We ran PET-OMat-S (machine-learned potential) on Fe2CoPt2 (I4mm) and found that its elastic constant C44 is 90.46 GPa, its ν (Hill average) is 0.352, its polycrystalline longitudinal elastic wave velocity vl is 4.426 km s⁻¹, its aggregate shear-wave velocity VS is 2.114 km s⁻¹ and its ΘD (elastic) is 298.1 K.
When La2LuAlO6 (R-3) is calculated with SevenNet-l3i5 (machine-learned potential) (remark: doubtful: the cell is unstable against strain in DFT), the elastic constant C44 is 51.79 GPa, the ν (Hill average) is 0.329, the polycrystalline longitudinal elastic wave velocity vl is 5.702 km s⁻¹, the aggregate shear-wave velocity VS is 2.876 km s⁻¹ and the ΘD (elastic) is 409.2 K.
When ordered Sn0.5Ge0.5S0.5Se1.5 (P3m1) is calculated with PET-OMat-S+D3(BJ) (machine-learned potential), the elastic constant C44 is 9.05 GPa and the ν (Hill average) is 0.301.
We ran r2SCAN on BaHgSe2 (R-3m) and found that its elastic constant C44 is 0.41 GPa.